{"compound": "gaseous PHF", "system": "name: fluorohydridophosphorus", "method": "PBE0-D3(BJ)//ωB97X-D3(BJ)", "remark": "not checked against measurements", "vertical ionization energy [eV]": 9.66, "adiabatic ionisation potential (AIP) [eV]": 9.53, "EA (vertical) [eV]": 0.82, "adiabatic electron affinity (AEA) [eV]": 0.93, "anion vertical detachment energy [eV]": 1.05}